Simulation summary

B at the Σ17 [001] (530) STGB in Mo (bcc), interstitial solute, 1.15×10¹⁴ atoms/cm² by DFT-r2SCAN -> minimum B-Mo distance 2.21 Å, boron solute charge by Bader partitioning -1.08 e, grain boundary expansion relative to the clean boundary, measured along the boundary normal 0.05 Å